{"compound": "Ag at the coincidence interface of Cu(111) with W(110)", "system": "one solute atom per 1.11 nm², matched at 10:8 surface cells, rotated by 5.3°, W strained by -0.3% and -2.3%", "method": "DFT-r2SCAN", "remark": "this method missed its lab check; an idealized interface, with no sites tried inside the W; the conductor would break within itself first", "Rice-Wang change in the work of separation per solute atom (negative if embrittling) (solute on the W fracture surface) [eV]": -0.55, "change in the work of separation per area (solute on the W fracture surface) [J/m²]": -0.08}